With transition-state theory on rev-vdW-DF2//r2SCAN+rVV10, we obtain for the reaction HfCp2Me2 → Hf(C5H5)2Me* + Me* (opening one of the surface's Si-Si bonds; HfCp2Me2 = bis(cyclopentadienyl)dimethylhafnium) on 2×1-reconstructed Si(100) with both atoms of each dimer terminated by one H apiece (in-plane cell area 1.18 nm², pressure of the gas 10 Pa) (remark: this method missed its lab check on sticking probabilities; a lower path may exist; with estimated vibrations) a log10 of the net rate per site in s⁻¹ at 150 °C, ignoring competing reactions of -21.5, a log10 of the net rate per site in s⁻¹ at 250 °C, ignoring competing reactions of -17.8, a log10 of the net rate per site in s⁻¹ at 350 °C, ignoring competing reactions of -15.3 and a log10 of the net rate per site in s⁻¹ at 450 °C, ignoring competing reactions of -13.6. With r2SCAN meta-GGA, we obtain for an O atom (bonded to 2 In and 1 Ga; to 3 In and 1 Ga without the defect; 2.99 Å from the defect) at interstitial H (charge -1; as a hydroxyl; nearest metals Ga at 2.3 Å, In at 2.5 Å, In at 2.5 Å, In at 2.8 Å and Ga at 2.9 Å) in amorphous oxide with a metal composition of In:Ga:Zn = 3:1:1 (remark: such values missed their lab check; a learned potential made the glass; it may ionize in a larger cell; metals trap two of the electrons, and in HSE06 such forms are almost never as stable as charge +1; includes a lasting rearrangement of the glass) a C_Q(¹⁷O) of 3.95 MHz and a quadrupolar asymmetry parameter η$_{Q}$ of 0.27.